* reaction SiN* → N* + Si* on Si-terminated MnP-type RhSi(011) (axes b < a < c): optB88-vdW//rev-vdW-DF2 (remark: the same calculation in rev-vdW-DF2 missed its lab check) reaction barrier measured from the adsorbed reactant 1.26 eV